## reaction Ru(EtCp)2* → Ru(EtCp)* + (EtCp)* on Ru(10-15)
optB88-vdW//rev-vdW-DF2 results
remark: the same calculation in rev-vdW-DF2 missed its lab check
activation energy from the adsorbed reactant: 0.00 eV
transition-state energy referenced to the vapor-phase reactant: -2.86 eV